At the DFT-LDA level, a (110) superlattice of rock-salt MgO and CaO (1 and 1 cation planes in turn, stress-free, space group P4/mmm, pseudocubic axes a ≤ b, single domain at 0 K and fixed strain) (remark: not checked against measurements; r2SCAN+rVV10 misses the rise in permittivity seen in real (Be,Mg)O films) shows a ⟨εs⟩ of 31.6, an ε⊥(ω = 0) normal to the layers of 29.1, an a-axis static dielectric constant of 29.1, a static dielectric constant along b of 29.1 and a c-axis static dielectric constant of 36.6. At the r²SCAN+rVV10 level, a gain peak (mostly the O-H stretch of hydrogen-bonded OH bonded to two Al and Hf; the higher in wavenumber of 2 such) in the infrared difference spectrum (after less before, reacting groups only, field normal to the surface, 20 cm-1 line width) of the step O-H* + HfCl4 → O-HfCl3* + HCl on (0001)-oriented α-Al2O3 with a hydroxylated surface (15.3 bridging OH sites/nm²) (simulation cell of 1.4 nm²) (remark: such values missed their lab check in r2SCAN+rVV10; the product may have lower forms) shows a harmonic vibrational frequency of 3401 cm^-1. According to ωB97M-V/SMD//B3LYP-D4, the first transition state in the aqueous cleavage of the Si-O bond of Si(CH3)(OH)2-OSiH3 (a cluster model of a low-k organosilicate) by H2SO4 (3 further explicit waters, etchant at 1 mol/L, its parts already together, associative path; at this point: Si-O forms and H transfer) has a WBI(Si–O_leaving) of 0.69, an IAO charge on the central Si atom of 1.78 e, an IAO atomic charge on the departing O atom of -1.00 e and a Wiberg bond index of the forming Si–O bond of 0.28. According to r2SCAN meta-GGA, interstitial Mn in monoclinic HfO2 (space group P21/c) (remark: this charge state isn't settled) has a Mn–O nearest-neighbour bond length for charge +1 of 1.94 Å.